Computed values

With vdW-DF3-opt2, we obtain for Cd4Cu4As3P in I4mm an electronic DOS in a window of about ±0.4 eV centered on the Fermi energy of 0.282 states/eV per atom.
Calculations on SrZn2Bi2 in C2/m with rMS-RPBEl yield an electronic DOS in a window of about ±0.4 eV centered on the Fermi energy of 0.094 states/eV per atom.
With DFT-HSE06, we obtain for NbNiSi in P4/nmm (remark: doubtful: the k-mesh, or the interpolation on it, may be too coarse) an electronic DOS in a window of about ±0.4 eV centered on the Fermi energy of 0.546 states/eV per atom.
Calculations on Sc6AsPS4 in C2/m with DFT-PBEsol yield an electronic DOS in a window of about ±0.4 eV centered on the Fermi energy of 0.424 states/eV per atom, an arithmetic mean of the Voigt and Reuss shear moduli of 62.39 GPa, an isotropic Young's modulus in the Voigt–Reuss–Hill (VRH) scheme of 156.0 GPa, a Γ-point frequency of the computational cell's topmost phonon branch of 342.7 cm^-1, a formation energy referenced to the P-3m1 phases of Sc<sub>3</sub>AsS<sub>2</sub> and Sc<sub>3</sub>PS<sub>2</sub> of 1.375 meV/atom and a Poisson's ratio (Voigt–Reuss–Hill average) of 0.250.